Computed values

At the ωB97X-D3(BJ) level, gaseous SnCl2(OEt)⁺ (singlet, cation of: dichloro(ethoxo)tin) (remark: the ion is at best metastable) shows a shortest center-to-ligand Sn-Cl distance of 2.217 Å, a maximum centre-to-ligand Sn–Cl distance of 2.228 Å, a Sn–O interatomic distance of 1.879 Å, a θ(Cl–Sn–Cl) of 119 degrees, a θ_min(Cl–Sn–O) of 117 degrees and a maximum Cl-Sn-O angle of 124 degrees. At the LAK on r²SCAN geometries level, 4H-SiC (P63mc) doped with 3.8×10²⁰ cm⁻³ P (0.781% of the C sublattice) (neutral dopant in a periodic supercell, quasi-cubic site with 4 Si neighbors, undoped r2SCAN lattice parameters, 3m site symmetry, without SOC) (remark: the same calculation in HSE06 missed its lab check; another form is close in energy, and other methods may prefer it) shows a theoretical shift in band-gap energy when the undoped host is given as many electrons, balanced by a uniform positive background charge of -0.009 eV, an optical effective mass of the undoped host with the same number of electrons added in a jellium background of 0.421 m_0 and an unscreened plasma energy ħω_p of the undoped host at the same electron density in jellium of 1.11 eV. At the DD-PBE0 level, an interstitial O2 molecule in amorphous In-Ga-Zn oxide (In:Ga:Zn = 1:3:6) (at a site beside a void where it rests at charge 0 as a triplet O2 molecule, with O bonded to no metal, and O bonded to no metal) (remark: a learned potential made the glass; not checked against measurements, and a related check on crystals missed; one site in one model) shows a U_eff of -0.20 eV. At the ωB97M(2)//PBE0-D3(BJ) level, the gas-phase reaction BiH2(iPr) → BiH + C3H8 (remark: not checked against measurements; spin-orbit coupling is treated only roughly) shows a reaction enthalpy change, ΔH_rxn (298 K) of -22.4 kJ mol⁻¹. At the ωB97X-D3(BJ) level, gaseous SbI3⁺ (doublet, rearranged, cation of: antimony triiodide) shows a Hirshfeld charge on Sb of 0.47 e, a minimum Hirshfeld charge on a single I atom of 0.08 e, a maximum Hirshfeld partial charge among the I atoms of 0.22 e, a Hirshfeld spin population on the Sb atom of 0.00, a min. Hirshfeld spin on one I atom of -0.01 and a highest Hirshfeld-partitioned spin population at a single I center of 0.50. According to rev-vdW-DF2//r²SCAN+rVV10, the reaction O-H* + SiMe3(OEt) → O-SiMe2(OEt)* + CH4 (first ligand exchange) on OH-terminated amorphous SiO2 (4.1 OH/nm²) (1.45 nm² simulation cell) (remark: r2SCAN+rVV10 missed its lab check on barriers; a higher saddle may lie on the way; one patch of a glass that a learned potential made; the saddle covers only part of the step) has a ΔE‡ (from the adsorbed state) of 1.66 eV, a TS energy vs. separated reactants of 0.63 eV, a ΔE‡_rev (adsorbed products) of 2.33 eV and a ΔE‡_overall, largest rise from any state to a subsequent one, desorption step included of 1.66 eV. At the collision-limit rate theory on ωB97M-V//ωB97X-D3(BJ) level, the vapor-phase conversion of ZrF4 and Al(CH3)3 into Zr(CH3)F3 and Al(CH3)2F by exchange of ligands (remark: not checked against measurements; no saddle was found, and the real rate may be far lower; the pair may be trapped as a complex) shows a decadic logarithm of an upper limit on the reaction rate constant in cm³ per molecule per second at 100 °C in the high-pressure limit of -10.6, a decadic logarithm of an upper limit on the reaction rate constant in cm³ per molecule per second at 200 °C in the high-pressure limit of -10.1, a decadic logarithm of an upper limit on the reaction rate constant in cm³ per molecule per second at 300 °C in the high-pressure limit of -9.9 and a decadic logarithm of an upper limit on the reaction rate constant in cm³ per molecule per second at 400 °C in the high-pressure limit of -9.7. According to r²SCAN with spin–orbit coupling + a Boltzmann size-effect model, Co2YSi2 in I4/mmm, #139 (Fuchs–Sondheimer p = 0, no grain-boundary scattering, averaged over orientations) (remark: not checked against measurements; its bulk resistivity comes from a calculation that missed its lab check) has a ρ_film (5 nm, 295 K) of 29.0 micro-ohm cm, a ρ_film (10 nm, 295 K) of 21.6 micro-ohm cm, a ρ_film (20 nm, 295 K) of 17.5 micro-ohm cm and a ρ_film (50 nm, 295 K) of 15.0 micro-ohm cm. At the r²SCAN-D4//ωB97X-D3(BJ) level, the EI fragmentation pathway ReF + e⁻ → Re⁺ + F + 2e⁻ (gas phase) (remark: not checked against measurements; includes a large, rough spin-orbit shift; a ground state's spin is unsure) shows a 0 K thermochemical threshold energy of 12.09 eV. At the r2SCAN meta-GGA level, a near-interface Ge dangling bond with three Ge back-bonds at GeO2/Ge(111) (Fermi level at the VBM of Ge, H2 molecules as reference, 1.0 Å into Ge from interface 1) (remark: one site in one model; not checked against measurements) shows an E_form(q = +1) with respect to the H-passivated site of 1.17 eV, an E_form(q = 0) with respect to the H-passivated site of 0.74 eV and an E_form(q = -1) with respect to the H-passivated site of 0.68 eV. According to ωB97M-V//PBE0-D3(BJ), the gas-phase reaction TaBr5 + HF → TaFBr4 + HBr has a reaction enthalpy change, ΔH_rxn (298 K) of -38.3 kJ mol⁻¹, a reaction Gibbs free energy at 298 K and 1 bar of -42 kJ mol⁻¹, a reaction Gibbs free energy at 500 K and 1 bar of -45 kJ mol⁻¹ and a reaction Gibbs free energy at 700 K and 1 bar of -48 kJ mol⁻¹. According to RPBE//rev-vdW-DF2, CH3NCH2(ads) → CH3NCH(ads) + H(ads) on Si-terminated RhSi(011) (MnP type, axes b < a < c) has an intrinsic activation energy of the surface step, from the adsorbed reactant of 0.75 eV and a saddle-point energy with respect to the gaseous reactant of -0.01 eV. At the optB88-vdW//r²SCAN+rVV10 level, the reaction N-H* + RuCp2 → N-Ru(C5H5)* + CpH (RuCp2 = bis(cyclopentadienyl)ruthenium) at a full inhibitor layer of acetylacetone (enol) (bound by Hacac + NH2* → C5H7O2* + NH3; 3.4 per nm²), less one molecule per cell, on amorphous Si3N4 with surface densities of 4.3 NH2 and 4.3 NH per nm² (1.16 nm² periodic slab model) (remark: not checked against measurements; its edge-sharing tetrahedra may be unusually reactive; one patch of a glass that a learned potential made; the slab has a lower form) shows an apparent activation energy relative to the separated reactants of 2.55 eV, a barrier height measured from the adsorbed state of 3.45 eV, a shift of the transition-state energy by the inhibitor, inhibited less uninhibited surface, each at its best site of 1.08 eV, a ΔE, separated reactants → adsorbed products of 1.98 eV and a ΔE_rxn (separated reactants → separated products) of 2.30 eV. At the rev-vdW-DF2//r²SCAN+rVV10 level, SiH2I2 on the fluorinated β-Ga2O3(010) surface carrying 2.9 terminal and 8.7 bridging F atoms per nm² (coverage 0.73 per nm², reacted: split into SiH2FI (with F from the surface, on Ga) and I (on Ga), 1 I-Si bond opened) (remark: not checked against measurements; the surface is metastable, as it has a lower form; other products may be lower) shows an adsorption energy with surface reaction, referenced to the gas-phase molecule (exothermic negative) of -1.85 eV. According to HSE06 hybrid DFT, Zr-site Ti in HfZrO4 (hafnium zirconate) in P21, #4 (ordered alloy) (remark: this method missed its lab check on levels) has an emission linewidth at room temperature for hole capture by the -1 charge state of 0.70 eV. According to harmonic transition-state theory on optB88-vdW//rev-vdW-DF2, the reaction Me-amd* → CH3NC(CH2)NCH3* + H* on Si-terminated CoSi2(111) (Me-amd: N,N'-dimethylacetamidinate) (remark: the same calculation in rev-vdW-DF2 missed its lab check on barriers) has a log10(k_f/s⁻¹) at 200 °C of 3.8, a log10(k_f/s⁻¹) at 300 °C of 5.3, a log10(k_f/s⁻¹) at 400 °C of 6.3 and a log10 of the reverse rate constant in s⁻¹ at 300 °C, per site at unit coverages of 7.2. According to DFT-LDA, TiO2:Zr (rutile, 1 Zr_Ti in 8 f.u.) (commensurately strained (101) thin film on RuO2, film space group P1, in the ideal rutile frame) (remark: not checked against measurements; for one orientation of the dopants) has a cell length a of 4.595 Å, a lattice parameter b of 4.430 Å, a unit-cell dimension c of 2.976 Å, a cell volume divided by the number of formula units of 30.27 Å3 and a max. cell-angle deviation from 90° of 1.8 degrees. According to r²SCAN on r²SCAN+rVV10 geometries, a surface O atom (bonded to 3 Mo, and to Mo of the adsorbate; 0.1 Å above the adsorbate-free surface's top heavy atom) beside reacted MoF6 (split into F4Mo (on Mo and O) and 2 × F (on Mo)) on O(2×1)/Mo(110) with threefold-hollow adsorption at θ_O = 0.5 (θ = 0.89 nm⁻²) (remark: other products may be lower) has a Q_Bader of O (ground state) of -1.12 e and a Q_Bader of O (final state, incl. core-hole charge) of -0.77 e. According to B2GP-PLYP-D3(BJ)//ωB97X-D3(BJ), the gas-phase dissociative electron attachment e⁻ + RhCp(C2H4) → Rh(C2H4) + Cp⁻ (remark: not checked against measurements) has a 0 K thermochemical threshold energy of 1.66 eV. According to r²SCAN-D4//ωB97X-D3(BJ), the gas-phase dissociative ionization e⁻ + BCl2(OSiH3) → BCl2 + SiH3O⁺ (rearranged) + 2 e⁻ (remark: not checked against measurements) has a 0 K thermochemical threshold energy of 12.44 eV. At the HSE06 hybrid DFT level, yttrium- and gallium-doped Pca2_1 ZrO2 with the two dopants on 3.12% and 3.12% of the cation sites respectively and 1.56% of the O sites vacant for charge compensation (unstressed, disorder represented by a single Zr30YGaO63 quasirandom cell) (remark: not checked against measurements) shows a theoretical energy band gap (counting any defect levels) of 5.14 eV. At the HSE06 on r²SCAN geometries level, a Ga atom (bonded to 4 O; 2.57 Å from the defect) at interstitial H (charge -1; as a hydroxyl; nearest metals Ga at 2.6 Å, Zn at 2.6 Å, Zn at 2.7 Å, In at 3.0 Å and Ga at 3.2 Å) in amorphous InGaZnO4 (remark: such values missed their lab check; a learned potential made the glass; it may ionize in a larger cell; metals trap two of the electrons, and in HSE06 such forms are almost never as stable as charge +1; includes a lasting rearrangement of the glass) shows a ⁷¹Ga quadrupole coupling C_Q (eQV_zz/h) of -15.4 MHz. According to r²SCAN + transition-state theory with r²SCAN vibrations, Hf vacancy in HfAl in Cmcm (remark: this method missed its lab check on diffusion in compounds; uses lower magnetic states in which it wasn't relaxed) has a log10 D_d ∥ c (defect diffusivity in cm²/s, T = 300 °C) of -18.1. According to rev-vdW-DF2, Rh_3 cluster on the bare buckled-dimer Ge(100) surface in its p(2×2) cell (lowest-energy motif found, surface reactions not excluded) (remark: the same calculation in r2SCAN+rVV10 missed its lab check; an atom lies within the surface; may include a change of the surface itself; it reacts with the surface, and a lower structure may well be missing) has a −E_form per atom of the adsorbed cluster, relative to isolated adatoms (positive = stable) of 0.81 eV. According to HSE06 on r²SCAN+rVV10 geometries, antipolar orthorhombic (Pbca) ZrO2 with Al on 12.5% of the cation sites and Nb on 12.5% of the cation sites (stress-free, one quasi-random Zr24Al4Nb4O64 cell) (remark: not checked against measurements) has a total energy difference with respect to the polar Pca2_1 polymorph of 47.9 meV per formula unit. At the RPBE//rev-vdW-DF2 level, the reaction CH3CC(O)CCHCHC* + O* → CH2CC(O)CCHCHC* + OH* on Ir(111) shows a reaction barrier referenced to the separately adsorbed reactants of 1.23 eV. At the ωB97M-V/SMD//B3LYP-D4 level, the splitting of the Zn(OH)(H2O)2-OGa(OH)2(H2O) cluster at its Zn-O linkage by HF2⁻ in aqueous medium (model for IGZO, ITO and other In, Ga, Zn or Sn oxides) (3 additional explicit water molecules, 1 M etchant, pathway in which the metal first binds the incoming group) (remark: this method missed its lab check; includes the metal's uptake of water; the metal may hold too few waters; forms with a further bridge, which can be much lower, were left out) shows a ΔE_el(separated reactants → product complex) of -103.5 kJ mol⁻¹. According to rev-vdW-DF2, CH3O adsorbed on Al-terminated γ-TiAl(110) has a net Bader charge of the adsorbate of -0.97 e, a work function change upon adsorption at one adsorbate per 1.37 nm² of -0.35 eV and a maximum harmonic vibrational wavenumber of the adsorbate of 3016 cm-1. According to r²SCAN + Boltzmann transport, Cl/W(110) (bcc) with one Cl adatom per cell (slab supercell with a 114 Å² surface area per side) (remark: this method missed its lab check) has a diffuse scattering fraction 1 - p (0 for specular scattering) of 0.181, a resistivity increase due to surface scattering times film thickness, per surface, for thick films, averaged over the direction of current flow of 2.63 μΩ cm nm, an excess resistivity × film thickness per surface, thick-film limit, for current flow along [001] of 2.79 μΩ cm nm, an excess resistivity × film thickness per surface, thick-film limit, for current flow along [1-10] of 2.47 μΩ cm nm, a per-defect diffuse scattering cross section of 16.0 Å² and an added resistivity × thickness versus the clean surface, scaled to one defect per nm² of 2.32 μΩ cm nm. According to transition-state theory on r²SCAN+rVV10, the reaction Si-O + H2O → Si-OH + H-O of one molecule with one Si-O bond in PSG with a cation fraction P/(P + Si) of 1/9 (model Si32P4O74) (for cleavage of one 1.62 Å bond selected for a low transition-state energy, where the attacked Si has 4 O neighbors and the departing O has 2 Si neighbors, with an Si–O–Si angle of 132°) (remark: not checked against measurements; the glass is a bond-switching model; no tunnelling or back reaction) has a log10 prefactor (s⁻¹, incl. ZPE term, 900 °C) of 13.5. According to r²SCAN-D4//PBE0-D3(BJ), the gas-phase reaction MoEt6 → MoHEt5 + C2H4 (remark: not checked against measurements) has a reaction enthalpy change, ΔH_rxn (298 K) of 66.2 kJ mol⁻¹. At the r²SCAN on r²SCAN+rVV10 geometries level, a vacuum-separated ZrO2 (-111) slab containing 6 cation layers and constructed from the monoclinic structure (space group P21/c) (Zr-site Gd doping in the outermost metal layer, 2 Gd and 1 vacant O site per 44 Å² of film, uncapped) (remark: the same calculation in r2SCAN+rVV10 missed its lab check) shows an E_seg vs. mid-film position (negative = favourable) of -1.028 eV per Gd.